Calculations on the reaction Ir(C2H4)2(Cp)* + O* → Ir(C2H4)2* + cyclo[CH(O)CHCHCHCH]* on Ir(111) precovered with 5.0 O per nm² (simulation cell of 1.61 nm² in the surface plane) with harmonic transition-state theory on RPBE//rev-vdW-DF2 (remark: the path may rise further; only an estimate, as no saddle converged; may be too fast, as any rise to the separated fragments isn't counted) yield a base-10 logarithm of the per-site forward rate constant in s⁻¹ at 200 °C and unit coverages of -4.0, a base-10 logarithm of the per-site forward rate constant in s⁻¹ at 300 °C and unit coverages of -0.9 and a base-10 logarithm of the per-site forward rate constant in s⁻¹ at 400 °C and unit coverages of 1.3.
Calculations on the reaction AlH3(N(CH3)3)* → AlH3* + N(CH3)3* on Al/Sc-terminated Al3Sc(111) precovered with 6.9 Cl per nm² (simulation cell of 1.16 nm² in the surface plane) with harmonic transition-state theory on rev-vdW-DF2 (remark: this method missed its lab check on clean surfaces' barriers; an adsorbed state may be short-lived; it may split as it lands; only an estimate, as no saddle converged; may be too fast, as any rise to the separated fragments isn't counted) yield a log10 k_f(200 °C) in s⁻¹ of 6.6, a log10 k_f(300 °C) in s⁻¹ of 7.8 and a log10 k_f(400 °C) in s⁻¹ of 8.7.
Calculations on the elementary step SiH₂F* + * → SiH₂* + F* on Pt(111) with harmonic transition-state theory on RPBE//rev-vdW-DF2 (remark: only an estimate, as no saddle converged; further bonds break past the saddle) yield a log10 k_f(200 °C) in s⁻¹ of -2.5, a log10 k_f(300 °C) in s⁻¹ of 0.2 and a log10 k_f(400 °C) in s⁻¹ of 2.2.
With harmonic transition-state theory on optB88-vdW//rev-vdW-DF2, we obtain for Si₃H₈* → SiH₃SiH₂SiH₂* + H* on Si-terminated tetragonal WSi₂(112) with 9.6 preadsorbed Si atoms/nm² (simulation cell of 1.24 nm² in the surface plane) (remark: the same calculation in rev-vdW-DF2 missed its lab check on clean surfaces' barriers) a log10 k_f(200 °C) in s⁻¹ of 7.6, a log10 k_f(300 °C) in s⁻¹ of 8.3, a log10 k_f(400 °C) in s⁻¹ of 8.8 and a log10 of the probability of reaction per surface impingement from the gas at 300 °C of -1.1.
With harmonic transition-state theory on RPBE//rev-vdW-DF2, we obtain for the elementary step SiFI* → SiI* + F* at the Co/Si-terminated (110) surface of CoSi₂ a log10 k_f(200 °C) in s⁻¹ of 4.9, a log10 k_f(300 °C) in s⁻¹ of 6.2, a log10 k_f(400 °C) in s⁻¹ of 7.2 and a log10(k_rev/s⁻¹) at 300 °C, per site at unit coverages of 3.9.
Calculations on the reaction HCOOH* → HCO* + OH* on Mo(321) precovered with 5.4 I per nm² (1.11 nm² cell) with harmonic transition-state theory on rev-vdW-DF2 (remark: this method missed its lab check on clean surfaces' barriers; the layer rearranges into a higher form than its reference, and a lower one may exist) yield a log10 k_f(200 °C) in s⁻¹ of 9.2, a log10 k_f(300 °C) in s⁻¹ of 9.9, a log10 k_f(400 °C) in s⁻¹ of 10.4 and a log10(k_rev/s⁻¹) at 300 °C, per site at unit coverages of -3.8.
Calculations on HN(CH₃)₂(ads) → N(CH₃)₂(ads) + H(ads) on Al/Cu-terminated θ-CuAl₂(101) with harmonic transition-state theory on RPBE//rev-vdW-DF2 yield a log10 k_f(200 °C) in s⁻¹ of 3.4, a log10 k_f(300 °C) in s⁻¹ of 5.1, a log10 k_f(400 °C) in s⁻¹ of 6.4, a log10(k_rev/s⁻¹) at 300 °C, per site at unit coverages of 4.0 and a log10 of the probability of reaction per surface impingement from the gas at 300 °C of -8.2.
With harmonic transition-state theory on RPBE//rev-vdW-DF2, we obtain for the reaction Rh(MeCp)(chd)* → Rh(chd)* + (MeCp)* on Rh(111) precovered with 5.7 NH per nm² (1.57 nm² cell, chd: 1,3-cyclohexadiene) (remark: the barrier may be far too high, as the path may not begin at the reactant's lowest pose; DFT didn't follow the whole path; may be too fast, as any rise to the separated fragments isn't counted; the reactant is unbound in this method, so this means little) a log10 k_f(200 °C) in s⁻¹ of -15.0, a log10 k_f(300 °C) in s⁻¹ of -10.3 and a log10 k_f(400 °C) in s⁻¹ of -7.0.
With harmonic transition-state theory on rev-vdW-DF2, we obtain for the reaction AlH2(Cp)* → AlH(Cp)* + H* on Al-terminated D023-ZrAl3(110) (remark: this method missed its lab check on barriers) a log10 k_f(200 °C) in s⁻¹ of 10.0, a log10 k_f(300 °C) in s⁻¹ of 10.7, a log10 k_f(400 °C) in s⁻¹ of 11.2, a log10(k_rev/s⁻¹) at 300 °C, per site at unit coverages of 11.8 and a log10 of the probability of reaction per surface impingement from the gas at 300 °C of 0.0.
Calculations on the reaction Ru(CO)5* + O* → Ru(CO)4* + CO2* on Ru(0001) with harmonic transition-state theory on RPBE//rev-vdW-DF2 (remark: a ligand is bound by another atom than usual; the barrier may be far too high, as the path may not begin at the reactant's lowest pose; the path's real top is probably higher; only an estimate, as no saddle converged) yield a base-10 logarithm of the per-site forward rate constant in s⁻¹ at 200 °C and unit coverages of -1.4, a base-10 logarithm of the per-site forward rate constant in s⁻¹ at 300 °C and unit coverages of 0.9, a base-10 logarithm of the per-site forward rate constant in s⁻¹ at 400 °C and unit coverages of 2.6 and a log10(k_rev/s⁻¹) at 300 °C, per site at unit coverages of 10.3.
With harmonic transition-state theory on r2SCAN+rVV10//rev-vdW-DF2, we obtain for the reaction HfCpCl3* → HfCl3* + (Cp)* on Hf/N-terminated HfN(100) (remark: the same calculation in rev-vdW-DF2 missed its lab check on barriers; DFT didn't follow the whole path) a log10 k_f(200 °C) in s⁻¹ of 4.8, a log10 k_f(300 °C) in s⁻¹ of 6.3, a log10 k_f(400 °C) in s⁻¹ of 7.3, a log10(k_rev/s⁻¹) at 300 °C, per site at unit coverages of 7.4 and a log10 of the probability of reaction per surface impingement from the gas at 300 °C of 0.0.
With harmonic transition-state theory on rev-vdW-DF2, we obtain for the reaction Ru(C6H6)(chd)* → Ru(cyclo[CH2CHCHCHCHCH])(C6H6)* + H* on Al-terminated RuAl(100) precovered with 14.9 Al per nm² (1.61 nm² cell, chd: 1,3-cyclohexadiene) (remark: this method missed its lab check on clean surfaces' barriers; the barrier may be too high, as the path starts above the reactants' lowest state; the layer is metastable; the barrier may be too low, as DFT didn't follow the whole path; may be too fast, as any rise to the separated fragments isn't counted) a log10 k_f(200 °C) in s⁻¹ of 4.2, a log10 k_f(300 °C) in s⁻¹ of 5.4, a log10 k_f(400 °C) in s⁻¹ of 6.4 and a log10 of the probability of reaction per surface impingement from the gas at 300 °C of -4.8.
Calculations on the reaction SiHCl3* → SiHCl2* + Cl* on Ni-terminated δ-Ni2Si(100) (axes b < a < c) precovered with 2.9 CH2CHCH2 per nm² (1.05 nm² cell) with harmonic transition-state theory on r2SCAN+rVV10//rev-vdW-DF2 (remark: the same calculation in rev-vdW-DF2 missed its lab check on clean surfaces' barriers; the layer rearranges into a higher form than its reference, and a lower one may exist; a pose with a barely broken bond is lower; an adsorbed state may be short-lived; the barrier may be too high, as the path starts above the reactants' lowest state) yield a log10 k_f(200 °C) in s⁻¹ of 8.9, a log10 k_f(300 °C) in s⁻¹ of 9.5 and a log10 k_f(400 °C) in s⁻¹ of 10.0.
Calculations on the reaction Al(CH3CH(CH2)CH3)* → Al* + CH3CH(CH2)CH3* on Al/Cu-terminated η2-CuAl(001) (axes b < c < a) with harmonic transition-state theory on r2SCAN+rVV10//rev-vdW-DF2 (remark: the same calculation in rev-vdW-DF2 missed its lab check on barriers; the barrier may be too low, as DFT didn't follow the whole path) yield a log10 k_f(200 °C) in s⁻¹ of 8.4, a log10 k_f(300 °C) in s⁻¹ of 9.1, a log10 k_f(400 °C) in s⁻¹ of 9.6 and a log10(k_rev/s⁻¹) at 300 °C, per site at unit coverages of 7.6.
Calculations on the reaction ZrCp2Cl2* → ZrCpCl2* + (Cp)* on Si-terminated ZrSi2(021) (axes c < a < b) with harmonic transition-state theory on r2SCAN+rVV10//rev-vdW-DF2 (remark: the same calculation in rev-vdW-DF2 missed its lab check on barriers; the barrier may be far too high, as the path may not begin at the reactant's lowest pose; the saddle is mainly another motion than the bond's breaking) yield a log10 k_f(200 °C) in s⁻¹ of 2.7, a log10 k_f(300 °C) in s⁻¹ of 4.5, a log10 k_f(400 °C) in s⁻¹ of 5.7, a log10(k_rev/s⁻¹) at 300 °C, per site at unit coverages of -4.4 and a log10 of the probability of reaction per surface impingement from the gas at 300 °C of -4.5.
With harmonic transition-state theory on r2SCAN+rVV10//rev-vdW-DF2, we obtain for SiH₃F* → SiH₃* + F* on the Ni/Si-terminated NiSi(010) surface (lattice parameters b < a < c) (remark: the same calculation in rev-vdW-DF2 missed its lab check on barriers) a log10 k_f(200 °C) in s⁻¹ of 6.3, a log10 k_f(300 °C) in s⁻¹ of 7.4, a log10 k_f(400 °C) in s⁻¹ of 8.2 and a log10 of the probability of reaction per surface impingement from the gas at 300 °C of -0.2.
With harmonic transition-state theory on optB88-vdW//rev-vdW-DF2, we obtain for the Ir(CH₂CHCH₂)* → Ir(CH₂CHCH)* + H* elementary reaction on Si-terminated IrSi ((011) facet, axes b < a < c) with an Si precoverage of 15.3 per nm² (simulation cell of 1.57 nm² in the surface plane) (remark: the same calculation in rev-vdW-DF2 missed its lab check on clean surfaces' barriers; the surface itself rearranges; an adsorbed state may be short-lived; the layer is metastable) a log10 k_f(200 °C) in s⁻¹ of -10.8, a log10 k_f(300 °C) in s⁻¹ of -6.6 and a log10 k_f(400 °C) in s⁻¹ of -3.7.
Calculations on the surface reaction SiHI₂_ad → SiI₂_ad + H_ad on Si-terminated Mo₃Si(110) in the presence of 14.8 coadsorbed N per nm² (simulation cell of 1.35 nm² in the surface plane) with harmonic transition-state theory on rev-vdW-DF2 (remark: this method missed its lab check on clean surfaces' barriers; the surface itself rearranges; the layer rearranges into a lower form than its reference; the layer has a lower arrangement that the search missed; counts from the reactant's rearranged layer; the top may be too high, as its layer is in a higher form than the reactant's; may include a further rebuilding of the surface) yield a log10 k_f(200 °C) in s⁻¹ of 7.3, a log10 k_f(300 °C) in s⁻¹ of 8.2 and a log10 k_f(400 °C) in s⁻¹ of 8.9.
Calculations on the reaction Ti(CH₃CH(CH₃)O)4* → Ti(CH₃CH(CH₃)O)3* + CH₃CH(CH₃)O* on Si-terminated C54-TiSi₂(111) precovered with 13.2 H per nm² (simulation cell of 1.82 nm² in the surface plane) with harmonic transition-state theory on r2SCAN+rVV10//rev-vdW-DF2 (remark: the same calculation in rev-vdW-DF2 missed its lab check on clean surfaces' barriers; the surface itself rearranges; the layer has a lower arrangement that the search missed; the saddle has no imaginary mode on a rigid slab; the search may have missed a lower arrangement of the layer; may include a further rebuilding of the surface; may be too fast, as any rise to the separated fragments isn't counted) yield a log10 k_f(200 °C) in s⁻¹ of -2.0, a log10 k_f(300 °C) in s⁻¹ of 0.7 and a log10 k_f(400 °C) in s⁻¹ of 2.6.
Calculations on the reaction Rh(CH2CHCH2)* → Rh* + CH2CHCH2* on Al/Rh-terminated RhAl(110) precovered with 3.0 Cl per nm² (simulation cell of 1.01 nm² in the surface plane) with harmonic transition-state theory on rev-vdW-DF2 (remark: this method missed its lab check on clean surfaces' barriers; the layer rearranges into a higher form than its reference, and a lower one may exist; DFT didn't follow the whole path) yield a log10 k_f(200 °C) in s⁻¹ of 2.5, a log10 k_f(300 °C) in s⁻¹ of 4.3 and a log10 k_f(400 °C) in s⁻¹ of 5.6.
With harmonic transition-state theory on rev-vdW-DF2, we obtain for the reaction AlH3(N(CH3)3)* → AlH3* + N(CH3)3* on Al-terminated γ-TiAl(110) precovered with 17.5 Al per nm² (simulation cell of 1.37 nm² in the surface plane) (remark: this method missed its lab check on clean surfaces' barriers; may be too fast, as any rise to the separated fragments isn't counted) a log10 k_f(200 °C) in s⁻¹ of 4.7, a log10 k_f(300 °C) in s⁻¹ of 6.2, a log10 k_f(400 °C) in s⁻¹ of 7.3 and a log10 of the probability of reaction per surface impingement from the gas at 300 °C of -0.4.
With harmonic transition-state theory on rev-vdW-DF2, we obtain for C₂H₂* → 2 CH* on Al-terminated NiAl(100) (remark: this method missed its lab check on barriers) a log10 k_f(200 °C) in s⁻¹ of -6.6, a log10 k_f(300 °C) in s⁻¹ of -3.1, a log10 k_f(400 °C) in s⁻¹ of -0.6, a log10(k_rev/s⁻¹) at 300 °C, per site at unit coverages of -5.0 and a log10 of the probability of reaction per surface impingement from the gas at 300 °C of 0.0.
Calculations on Mo(NH)I₃* → Mo(HI)NI₂* on the Mo/N-terminated β-Mo₂N(001) surface with harmonic transition-state theory on optB88-vdW//rev-vdW-DF2 (remark: the same calculation in rev-vdW-DF2 missed its lab check on barriers; the program warned about an electronic state; only an estimate, as no saddle converged) yield a log10 k_f(200 °C) in s⁻¹ of -11.4, a log10 k_f(300 °C) in s⁻¹ of -6.8 and a log10 k_f(400 °C) in s⁻¹ of -3.5.
Calculations on the reaction Co(acac)3* → Co(CH3C(O)CHC(CH2)O)(acac)2* + H* on Co/Si-terminated CoSi(100) precovered with 5.1 Cl per nm² (1.56 nm² cell, acac: acetylacetonate) with harmonic transition-state theory on RPBE//rev-vdW-DF2 (remark: may be too fast, as any rise to the separated fragments isn't counted; the reactant is unbound in this method, so this means little) yield a log10 k_f(200 °C) in s⁻¹ of -44.3, a log10 k_f(300 °C) in s⁻¹ of -35.2 and a log10 k_f(400 °C) in s⁻¹ of -28.7.
Calculations on the reaction AlH(CH3)2* + NiCl2* → AlH(CH3)2Cl* + NiCl* on Al-terminated Ni2Al3(10-11) with harmonic transition-state theory on RPBE//rev-vdW-DF2 yield a base-10 logarithm of the per-site forward rate constant in s⁻¹ at 200 °C and unit coverages of 6.0, a base-10 logarithm of the per-site forward rate constant in s⁻¹ at 300 °C and unit coverages of 7.1, a base-10 logarithm of the per-site forward rate constant in s⁻¹ at 400 °C and unit coverages of 7.8 and a log10(k_rev/s⁻¹) at 300 °C, per site at unit coverages of 7.1.
Calculations on SiH₃N(CH₃)₂* dissociating into SiH₂N(CH₃)₂* and H* on Ru/Si-terminated RuSi (CsCl type) (110) precovered with 3.1 PF₃ per square nanometre (simulation cell of 0.97 nm² in the surface plane) with harmonic transition-state theory on RPBE//rev-vdW-DF2 (remark: may be too fast, as any rise to the separated fragments isn't counted) yield a log10 k_f(200 °C) in s⁻¹ of 12.1, a log10 k_f(300 °C) in s⁻¹ of 12.4, a log10 k_f(400 °C) in s⁻¹ of 12.6 and a log10 of the reactive sticking probability at 300 °C, assuming no blocking by the layer of -4.8.